DFT results

1. rhombohedral LiNbO3 (R3c), ruthenium substitutional on niobium: DD-RSH-CAM distance from the Ru atom to its nearest neighbour, O (charge +3) 1.72 Å, displacement of the Ru atom from the lattice site (charge +3) 0.31 Å, distance from the Ru atom to its nearest neighbour, O (charge +2) 1.78 Å, displacement of the Ru atom from the lattice site (charge +2) 0.28 Å, distance from the Ru atom to its nearest neighbour, O (charge +1) 1.80 Å, displacement of the Ru atom from the lattice site (charge +1) 0.19 Å
2. Pb2ZrTiO6 (R3m), Ru on Ti's site: r2SCAN meta-GGA distance from the Ru atom to its nearest neighbour, O (charge +1) 1.93 Å, displacement of the Ru atom from the lattice site (charge +1) 0.09 Å, distance from the Ru atom to its nearest neighbour, O (charge 0) 1.96 Å, displacement of the Ru atom from the lattice site (charge 0) 0.10 Å, distance from the Ru atom to its nearest neighbour, O (charge -1) 2.03 Å, displacement of the Ru atom from the lattice site (charge -1) 0.10 Å
3. alpha-quartz GeO2, ruthenium substitutional on germanium: HSE06 hybrid DFT distance from the Ru atom to its nearest neighbour, O (charge +3) 1.65 Å, displacement of the Ru atom from the lattice site (charge +3) 0.06 Å, distance from the Ru atom to its nearest neighbour, O (charge +2) 1.64 Å, displacement of the Ru atom from the lattice site (charge +2) 0.16 Å, distance from the Ru atom to its nearest neighbour, O (charge +1) 1.77 Å, displacement of the Ru atom from the lattice site (charge +1) 0.26 Å
4. HfO2 (P42/nmc), ruthenium substitutional on hafnium: HSE06 hybrid DFT (remark: this charge state isn't settled) distance from the Ru atom to its nearest neighbour, O (charge +1) 1.90 Å, displacement of the Ru atom from the lattice site (charge +1) 0.45 Å, distance from the Ru atom to its nearest neighbour, O (charge 0) 1.91 Å, displacement of the Ru atom from the lattice site (charge 0) 0.34 Å, distance from the Ru atom to its nearest neighbour, O (charge -1) 2.03 Å, displacement of the Ru atom from the lattice site (charge -1) 0.32 Å